Calculated properties

With optB88-vdW, we obtain for WNbS2Se2 (space group P-6m2) (+1% biaxial strain in the (0001) plane) a V/N of 21 A^3/atom.
With AM05, we obtain for HfTiV2O8 (space group Cmm2) a computed E_gap of 0.0 eV.
Calculations on PdMn (space group Pm-3m) (on the lattice of MnHg) with PBE yield a magnetic moment of 0.0 μB per atom.
Calculations on Ba2OTe (space group R-3m) with PBE yield a B0 of 40 GPa.
With PW91, we obtain for TaNbN2 (space group Imm2) (-3% biaxial strain in the (100) plane) a computed E_gap of 0.0 eV.
Calculations on GaKSTe (space group R3m) with PBEsol yield a V/N of 34 A^3/atom.
Calculations on Ca2SiN2Cl2 (space group C2/m) (at 2 GPa) with r²SCAN+rVV10 yield a V/N of 19 A^3/atom.
With WC, we obtain for AgZr2 (space group I4/mmm) (at 6 GPa) a computed E_gap of 0.0 eV.